First-principles data

Formula & Space group & System & Method & Remark & Result \\
\hline
C & Fd-3m & Li on C's site & r²SCAN with HSE06 band edges & the host's gap may be too narrow & transition level above valence band (+1/0) 1.10 eV; transition level below conduction band (+1/0) 4.20 eV; transition level above valence band (0/-1) 2.51 eV; transition level below conduction band (0/-1) 2.79 eV \\
yttrium aluminum garnet (Y$_{3}$Al$_{5}$O$_{12}$) & - & $\mathrm{P_{O}}$ & G0W0@r²SCAN + r²SCAN relaxation energies & the host's gap may be too narrow; not converged with the cell's size; not checked against measurements & transition level above valence band (+1/0) 4.28 eV; transition level above valence band (0/-1) 4.38 eV \\
rutile germania & - & $\mathrm{Co_{Ge}}$, lowest-energy configuration for each charge state & DD-r²SCAN & not checked against measurements & transition level above valence band (0/-1) 1.48 eV; pressure coefficient of the transition level's height above the valence band (0/-1) 16 meV/GPa; pressure coefficient of the transition level's depth below the conduction band (0/-1) 36 meV/GPa \\
α-silicon nitride & #159 & $\mathrm{Ag_{Si}}$, 6c site, 4-fold coordinated by nitrogen, average site–N distance 1.74 Å & DD-RSH-CAM & less sure for a partly filled d or f shell & transition level above valence band (+1/0) 0.87 eV; transition level below conduction band (+1/0) 6.39 eV; transition level above valence band (0/-1) 1.81 eV; transition level below conduction band (0/-1) 5.44 eV; transition level above valence band (-1/-2) 2.74 eV; transition level below conduction band (-1/-2) 4.52 eV \\
hafnon (hafnium orthosilicate) & - & $\mathrm{V_{O}}$, N↑ − N↓ equivalent to 0 μB at q = -2 and 1 μB at q = -3 & DD-r²SCAN & the spin is unsure; a lower electronic state was found & transition level above valence band (-2/-3) 7.51 eV; transition level below conduction band (-2/-3) 1.08 eV \\
tetragonal BTO & #99 & $\mathrm{Mg_{Ba}}$ & DD-RSH-CAM & the perfect host is probably unstable at 0 K; the carriers may be the host's own; a charge may not be stable & transition level above valence band (+4/+2) 0.98 eV; transition level below conduction band (+4/+2) 3.37 eV; transition level above valence band (+2/0) 1.20 eV; transition level below conduction band (+2/0) 3.14 eV \\
B on N's site beside a vacancy of N in free-standing monolayer h-BN & - & - & dielectric-dependent range-separated hybrid r²SCAN & such values missed their lab check & transition level above valence band (+1/0) 2.36 eV; transition level relative to the vacuum level (+1/0) -5.49 eV; transition level above valence band (0/-1) 5.33 eV; transition level relative to the vacuum level (0/-1) -2.52 eV \\
Hf on W's site beside an adatom of H in free-standing monolayer 2H-WSe2 & - & - & r²SCAN+rVV10 & depends on the cell's size; the same atoms are lower as another defect; such values missed their lab check & transition level above valence band (+1/0) -0.25 eV; transition level below conduction band (+1/0) 1.95 eV; transition level relative to the vacuum level (+1/0) -5.59 eV \\